First-principles data

formula; space group; case; method; remark; result; lab value
Mg₂YPd₂; I4/mmm, tetragonal; -; HSE06; -; calculated energy gap 0.00 eV; -
PtB₂; Pmmn, orthorhombic; -; HSE06; -; average DOS within approximately ±0.2 eV of the Fermi level 0.246 states/eV per atom; -
Pb₂SnCl₆; R3̄m, rhombohedral; -; rVV10; -; volume 30.3 Å³/atom; -
ScPt₂Pb; Fm3̄m, cubic; -; LDA; -; enthalpy of formation -0.67 eV per atom; -
antiperovskite Sc3InN; Pm-3m; -3% uniaxial strain along [111], other dimensions held; r2SCAN; -; frequency of the lowest Γ-point optical mode (negative values denote imaginary frequencies) 156.3 1/cm; -
SrBa₂PbTeSe₃; Pm, monoclinic; -; evGW0@r²SCAN; -; calculated E_g (direct) 3.287 eV; -
EuTi₂Ir₂; I4/mmm, tetragonal; -; HSE12s; without LO-TO splitting; maximum zone-center phonon frequency (no LO-TO splitting) 289 1/cm; -
CsCl-type CsI; Pm-3m; -; PBEsol; -; incompressibility 13 GPa; bulk modulus = 12.6 GPa
La₂ZrScGe₂; Immm, orthorhombic; pressurized to 2 GPa; PET-OMAD-S (machine-learned potential); without LO-TO splitting; maximum zone-center phonon frequency (no LO-TO splitting) 237 1/cm; -
V₃Si; P4/mmm, tetragonal; -; LDA; -; "average DOS within approximately ±0.2 eV of the Fermi level 0.990 states/eV per atom; Fermi-surface average of v_F 2.324 10⁵ m/s"; -
Sn₂AlTaO₆; R3̄, rhombohedral; -; MACE-MPA-0 (machine-learned potential); -; enthalpy of formation -2.29 eV per atom; -
Na₂OsZnC₆N₆; Fm3̄m, cubic; -; DD-r²SCANH; -; "calculated E_g (direct) 5.714 eV; median of the energy distribution of optical transitions 10.38 eV"; -